Calculated properties

crystal; symmetry; system; expt.; functional; result
beta-Si3N4; P63/m; -; a = 7.61, c = 2.92 Å (β); PBEsol; "lattice constant a 7.648 Å; lattice constant c 2.919 Å"
CdZnGa4O8 (cadmium zinc gallium oxide); #216; -; -; PBEsol; lattice constant a 8.504 Å
cubic RbCdF3; Pm-3m; Sr substituting for Rb, 1 in 8; -; r²SCAN; "lattice constant a 4.437 Å; mean distance from the doped site to its 12 nearest neighbours 2.862 Å; change in volume per atom 0.579 %"
W2S3Se; #187; Ta_W center (site 3 of 3), 25% Ta; -; PBE+D3(BJ); "lattice constant a 3.221 Å; lattice constant c 24.38 Å; mean distance from the doped site to its 6 nearest neighbours 2.451 Å; change in volume per atom 1.605 %"
Sr2CrO4Cl; #57; -; -; r²SCAN; "lattice constant a 6.514 Å; lattice constant b 7.472 Å; lattice constant c 11.43 Å"
CdZn3S2Se2; #8; under +2.4% of biaxial strain in the (11-20) plane (on the ordered crystal's own axes); -; PBEsol; "lattice constant a 7.026 Å; lattice constant b 3.889 Å; lattice constant c 13.52 Å"
Nb2AsP; #44; -; -; PBE; "lattice constant a 3.385 Å; lattice constant b 3.433 Å; lattice constant c 11.60 Å; density 7.186 g/cm³; mean distance to the nearest neighbour 2.567 Å; shortest distance between two atoms 2.540 Å"
Ag5Cl3I2; #71; -; -; PBEsol; "lattice constant a 4.045 Å; lattice constant b 5.718 Å; lattice constant c 19.77 Å; density 6.533 g/cm³; mean distance to the nearest neighbour 2.755 Å; mean distance from I to its 6 nearest neighbours 2.937 Å"